Ti$_2$N (space group P4$_2$/mnm), P at a vacancy trap on the Ti sublattice, P next to 5 Ti and 1 N, host N displaced off the lattice sites
functional: r²SCAN
net Bader charge of phosphorus: -1.70 e
QTAIM atomic basin volume of P: 23.2 Å³

zinc-blende InP (space group F$\bar{4}$3m), Cd–O complex (Cd$_{\mathrm{In}}$–O$_{\mathrm{P}}$), charge 0, atom: P with 3 In at 2.53 to 2.56 Å and 1 Cd at 2.54 Å, 2.5 Å from the defect
functional: r²SCAN
remark: HSE06 may give another structure
ground-state Bader charge of P: -0.82 e
Δq$_{Bader}$(P) relative to the pristine bulk: 0.00 e

VSi2 (space group P6222), P migration by the interstitial mechanism, on the way P takes a site of Si and pushes that atom out, at the highest saddle for diffusion in three dimensions, P next to 5 Si and 5 V, host Si displaced off the lattice sites
functional: r²SCAN
net Bader charge of phosphorus: -1.26 e
QTAIM atomic basin volume of P: 15.6 Å³

an extra P atom in amorphous Ta50Si20N30, relaxed from the largest voids, mean over sites
functional: r²SCAN
remark: a learned potential made the glass
QTAIM charge of P at the equilibrium position: -1.30 e
V$_{Bader}$(P) at the energy minimum: 18.2 Å³
magnetic moment on P at its relaxed site: 0 Bohr magnetons
first-neighbour distance of the P atom at its local energy minimum: 2.38 Å

Ta$_2$N (space group P$\bar{3}$1m), P at a vacancy trap on the N sublattice, the lowest of the inequivalent N sites, P next to 6 Ta
functional: r²SCAN
net Bader charge of phosphorus: -1.68 e
QTAIM atomic basin volume of P: 15.9 Å³

bare Cu(111), P atom (bonded to 4 O) of intact adsorbed PO(OMe)3, coverage 1.14 per nm²
functional: r2SCAN on r2SCAN+rVV10 geometries
remark: the hole is probably overscreened in this small cell
atoms-in-molecules (AIM) charge on P with the core vacancy present and its charge counted: 3.42 e
change in adsorbate Bader electron population from the ground state to the core-hole state (overestimates electron transfer): 0.40